the reaction AlCl* → Al* + Cl* on Ru(0001)
functional: r2SCAN+rVV10//rev-vdW-DF2
remark: this method puts whole depositions too far uphill
ΔE of reaction with adsorbates at infinite separation: 0.08 eV

SiOCH, modeled as methylated amorphous SiO₂ with 2.8 Si-CH₃ and 1.4 OH per nm², reaction Ru(tmm)(CO)3 → Ru(tmm)(CO)2* + CO (Ru(tmm)(CO)3 = tricarbonyl(trimethylenemethane)ruthenium) at a full inhibitor layer of butyltrihydroxysilane (bound by Si(nBu)(OH)3 → SiC4H11O3* + H*; 2.8 per nm²), less one molecule per cell,, surface cell area 1.45 nm²
functional: r2SCAN+rVV10
remark: not checked against measurements; one patch of a glass that a learned potential made; the slab may have a lower form
reaction energy from the separated reactants to the adsorbed products: 1.08 eV
energy of the separated products relative to the separated reactants: 1.31 eV